Calculated properties

[r²SCAN+rVV10] shorted capacitor of tetragonal (P4mm) BaTiO3 (001) on SrO-ended SrRuO3(001) and under TiN(001), 17 cation planes thick, ending in TiO2, cubic perovskite SrRuO3 and rock-salt TiN strained to fit the film, abrupt single-domain model, polarized away from the top interface, reached by spontaneous reversal from the opposite polarity, planes counted from the interface that the polarization points away from (remark: not checked against measurements; the top electrode is strained by up to 6.1%): density of states at the Fermi level in cation plane 13 = 0.0022 per eV per cation, density of states at the Fermi level in cation plane 14 = 4.3e-05 per eV per cation, density of states at the Fermi level in cation plane 15 = 0.0041 per eV per cation, density of states at the Fermi level in cation plane 16 = 0.0015 per eV per cation, density of states at the Fermi level in cation plane 17 = 0.074 per eV per cation
[r²SCAN+rVV10] short-circuited Pt(001)/BaTiO3(001)/Pt(001) capacitor with a tetragonal P4mm film, 17 cation planes thick, ending in TiO2, fcc Pt strained to fit the film, abrupt single-domain model, with Al in place of all the outermost cations at its top interface, polarized toward the top interface, reached by spontaneous reversal from the opposite polarity, planes counted from the interface that the polarization points away from (remark: not checked against measurements): density of states at the Fermi level in cation plane 13 = 0.038 per eV per cation, density of states at the Fermi level in cation plane 14 = 0.00092 per eV per cation, density of states at the Fermi level in cation plane 15 = 0.088 per eV per cation, density of states at the Fermi level in cation plane 16 = 0.013 per eV per cation, density of states at the Fermi level in cation plane 17 = 0.0023 per eV per cation